Simulation summary

- HCl (space group Pnma): HSEsol calculated electronic band gap 7.18 eV
- Sn3Si5C8 (space group P3m1), on the lattice of Ge3Si5C8: HSE06 calculated electronic band gap 0.00 eV
- U2CoPtGa (space group Pmc21): PBEsol+SOC calculated electronic band gap 0.00 eV
- InBPAs (space group R3m, no. 160), constrained to the GaBPAs lattice: HSE06 calculated electronic band gap 0.00 eV